Q: What does DFT (r2SCAN) give for Nb2Ti2CN2 in Imm2 (on the lattice of Nb2Mo2CN2)?
A: The mean nearest-neighbour (NN) spacing is 2.071 Å and the mean first-shell distance ⟨R⟩ for the Ti site is 2.137 Å.

Task: estimate the DFT (r2SCAN) result for CsRbLiRhBr6 in P3m1 (+3% biaxial strain in the (11-20) plane, other dimensions held).
Answer: mean nearest-neighbour (NN) spacing 2.765 Å, minimum distance from Li to its nearest neighbors 2.719 Å and maximum distance from Li to its first-shell neighbors 2.762 Å